{"compound": "Ir2TeSeF2", "space_group": "P3m1", "system": "2 + 2 superlattice", "method": "HSE06+D3", "volume per atom [Å3/atom]": 18.0}
{"compound": "Zr2Ti2IrCu", "space_group": "P4/mmm", "system": "superlattice, 1/1 stacking", "method": "HSE", "computed bandgap energy [eV]": 0.00}
{"compound": "LaTiGe", "space_group": "P4/nmm", "method": "GGA-PBEsol", "volume per atom [Å3/atom]": 22.3}
{"compound": "NpO2F2", "system": "two-dimensional crystal, two monolayers in the same orientation, oxygen above fluorine", "method": "rev-vdW-DF2", "a-axis lattice constant [Å]": 4.189, "average distance from each atom to its closest neighbor [Å]": 2.033, "thickness excluding van der Waals radii [Å]": 8.774, "center-to-center interlayer distance [Å]": 5.218}
{"compound": "Ni4In3Sn3", "space_group": "P2/m", "system": "superlattice, 1/1 stacking", "method": "LAK", "remark": "doubtful: it includes the strain energy of another functional's geometry", "formation enthalpy [eV/atom]": 0.00}
{"compound": "SrSbO2Cl", "space_group": "P2_1/m", "method": "GGA-PBEsol", "directionally averaged hole effective mass (harmonic mean) [m0]": 1.289}
{"compound": "ordered Cr2Al0.5Ga0.5", "space_group": "P4/nmm", "system": "superlattice, 2/2 stacking", "method": "PET-OMat-S (machine-learned potential)", "bulk modulus B [GPa]": 103}
{"compound": "InN", "space_group": "P42/mnm", "method": "PET-OMat-S (machine-learned potential)", "formation enthalpy [eV/atom]": 0.07, "expt.": "InN (P63mc): formation enthalpy = -4.8 kcal/mol (298 K)"}